First-principles data

We ran HSE06 on LaMg2Pd2Si4Y (C222, orthorhombic) and found that its computed band gap is 0.00 eV. When SrRh2B2N (I4/mmm) is calculated with optB88-vdW, the compression modulus is 175 GPa. We ran GFN1-xTB (tight binding) on Ge2C3 (R3m) and found that its lowest zone-centre optic mode frequency (negative when imaginary) is -175.6 cm^-1. We ran r2SCAN on AlGa4InN6 (P3m1, trigonal) and found that its average electron effective mass is 0.19 m_e.